With PBEsol, we obtain for substitutional Zn on the In site in Ti2In (I4/mmm) (1 in 9) a density of states within about 0.4 eV of the Fermi level of 0.939 states/eV per atom.

With PBEsol+DMFT, we obtain for Ti7Fe6 (R-3m) a largest lasting moment of a d shell in the paramagnet of 0.574 μB, a largest instantaneous moment of a d shell of 1.860 μB and a mass enhancement of the quasiparticles of 1.578.

Calculations on HfTiZrS3Se3 (R3) with GLLB-SC yield a hole mass (harmonic mean over directions) of 0.309 m_e.

With r2SCAN, we obtain for a neutral vacancy on the Sn sublattice in K2SnHfSe4 (P2/m) (32-atom cell) a mean outward shift of the defect site's first shell of neighbours of 0.076 Å and a largest shift of a host atom of 0.224 Å.